CoPt3 [#221] was studied in r²SCAN+SOC, where its m_orb(Co) for M ∥ a equals 0.063 Bohr magnetons and its m_orb(Pt) for M ∥ a equals 0.046 Bohr magnetons.